Formula	Space group	System	Theory	Remark	Result
2H-aluminium nitride	-	oxygen in an interstitial position, spin magnetic moments of 1 and 0 μB in charge states -1 and -2, respectively, metastable in charge state -2	r2SCAN	one charge is never the lowest (negative U)	total mass-weighted distortion ΔQ (-1/-2) 3.33 amu^½ Å; largest atomic displacement between the -1 and -2 charge states 0.62 Å
monoclinic ZrO2	P21/c	Au on Zr's site, net spin 1 μB at charge -2 and 0 μB at charge -3, in a metastable form at charge -3	DD-r²SCAN	-	total mass-weighted distortion ΔQ (-2/-3) 4.73 amu^½ Å; largest atomic displacement between the -2 and -3 charge states 0.40 Å
beta-gallia	-	zinc substitutional on gallium, gallium site having 4 oxygen neighbours, mean distance 1.84 Å, excess of spin-up over spin-down worth 2 μB at charge +1 and 1 μB at charge 0, charge 0 relaxed to a metastable form	HISS	-	total mass-weighted distortion ΔQ (+1/0) 2.80 amu^½ Å; largest atomic displacement between the +1 and 0 charge states 0.19 Å
β-trisilicon tetranitride	P6_3/m, no. 176	germanium–phosphorus complex (Ge_{Si}–P_{Si}), total magnetic moment 1 μB for q = -2 and 0 μB for q = -3	HISS	it has rearranged away from the named sites; one charge is never the lowest (negative U); the pair isn't bound at some charges	total mass-weighted distortion ΔQ (-2/-3) 2.23 amu^½ Å; largest atomic displacement between the -2 and -3 charge states 0.28 Å